Calculations on monoclinic ordered PbS0.25Se0.5Te0.25 (C2/m) with DFT-PBEsol yield a cell parameter a of 14.39 angstrom, a cell parameter along the b axis of 4.335 angstrom, a unit-cell edge length c of 7.488 angstrom, a density of 8.270 g/cm3, a mean nearest-neighbor separation of 3.028 angstrom and an angle between the a and c axes of the conventional cell of 99.86 deg.
Calculations on a substitutional Ru impurity at the Fe site in monoclinic FeCo2NiB2 (Cm) (1 in 6) with DFT-PBEsol yield a cell parameter a of 6.957 angstrom, a cell parameter along the b axis of 4.202 angstrom, a unit-cell edge length c of 4.953 angstrom, a ⟨d⟩ from the doped site to its 15 NNs of 2.485 angstrom and a per-atom volume change ΔV/V_0 of 1.264 %.
With DFT-PBEsol, we obtain for Cl substituting for C in HfZrC2 (R-3m) (1 in 14) a cell parameter a of 3.311 angstrom, a unit-cell edge length c of 16.21 angstrom, a ⟨d⟩ from the doped site to its 6 NNs of 2.519 angstrom and a per-atom volume change ΔV/V_0 of 2.804 %.
Calculations on substitutional Nb in alpha-W (3.12% Nb) with DFT-PBEsol yield a cell parameter a of 3.159 angstrom, a ⟨d⟩ from the doped site to its 8 NNs of 2.748 angstrom and a per-atom volume change ΔV/V_0 of 0.395 %.